DFT results

| Formula | Symmetry | System | Functional | Remark | Highest optical phonon frequency at Γ [cm^-1] |
|---|---|---|---|---|---|
| ordered AlP0.5As0.5 | #156 | - | GFN1-xTB (tight binding) | without LO-TO splitting | 418 |
| HgPb3S4 | #215 | - | PET-OMAD-S (machine-learned potential) | without LO-TO splitting | 258 |
| URbF6 | #148 | - | DFT-PBEsol | without LO-TO splitting | 593 |
| SrPtTeO6 | P312 | - | N12 | without LO-TO splitting | 665 |
| Cr2TaHfC4 | P2/m | - | MACE-MPA-0 (machine-learned potential) | not the ground state; without LO-TO splitting | 645 |
| Sn3SiC | Cm | - | SevenNet-l3i5 (machine-learned potential) | without LO-TO splitting | 708 |
| TlAu | #62 | - | HISS | doubtful: it relaxed to a cell whose proportions differ from the given one's by over 8%; without LO-TO splitting | 122 |
| SnNi3Y2Ge4 | #115 | - | DFT-PBEsol | without LO-TO splitting | 301 |
| CuNiSr2P2 | #187 | - | PET-OMat-S (machine-learned potential) | without LO-TO splitting | 286 |
| CaGeBr6 | Fm-3m | - | PET-MAD-S 1.6 (machine-learned potential) | without LO-TO splitting | 216 |
| Ga2In3Na3N6 | #174 | - | SevenNet-l3i5 (machine-learned potential) | without LO-TO splitting | 563 |
| YMg4La3 | #123 | - | SevenNet-l3i5 (machine-learned potential) | without LO-TO splitting | 175 |
| SrCd3Al2 | P6/mmm | - | DFT-HSE06 | without LO-TO splitting | 269 |
| Cr3Ir7 | C2/m | - | MACE-MPA-0 (machine-learned potential) | without LO-TO splitting | 216 |
| AlPt2Y | #194 | - | DFT-PBEsol | without LO-TO splitting | 303 |
| CuBaTe2 | #129 | - | PET-MAD-S 1.6 (machine-learned potential) | without LO-TO splitting | 188 |
| Zr5Ni4Al | P4/m | - | EAM (force field) | without LO-TO splitting | 280 |
| GaPt4Fe3 | #47 | - | DFT (LDA) | without LO-TO splitting | 248 |
| Au2NpGe2 | #139 | - | DFT (LDA) | not the ground state; without LO-TO splitting | 292 |
| Cr2Nb2VN5 | #44 | - | MACE-MPA-0 (machine-learned potential) | without LO-TO splitting | 507 |
| LiBaSeF | #129 | - | WC | without LO-TO splitting | 403 |
| Mo4Ta3 | #107 | - | PET-OMat-S (machine-learned potential) | without LO-TO splitting | 249 |
| Cu3Pd2Ni2Re | #99 | - | PET-OMat-S (machine-learned potential) | without LO-TO splitting | 250 |
| Zn2RaP2 | #164 | - | PET-MAD-S 1.6 (machine-learned potential) | without LO-TO splitting | 300 |
| TaLaMg2O6 | #12 | - | MACE-MPA-0 (machine-learned potential) | without LO-TO splitting | 767 |
| AlGaRh2Ti2 | #187 | - | MACE-MPA-0 (machine-learned potential) | without LO-TO splitting | 308 |
| C8H32B6CrO2 | #14 | under 1.5 GPa pressure | r²SCAN+rVV10 | not the ground state; doubtful: the cells may be in different spin or electronic states, so their differences needn't come from the stated change; without LO-TO splitting | 3144 |
| Ni2AgAl3 | P3m1 | - | DFT-PBEsol | without LO-TO splitting | 365 |
| Co2TaMg | #225 | - | DFT-PBEsol | without LO-TO splitting | 349 |
| C10H24N2NiO6 | #5 | under 1 GPa pressure | r²SCAN+rVV10 | without LO-TO splitting | 3485 |
| AlNb3 | Immm | - | MACE-MPA-0 (machine-learned potential) | without LO-TO splitting | 275 |
| V6O | #162 | - | PET-OMat-S (machine-learned potential) | without LO-TO splitting | 416 |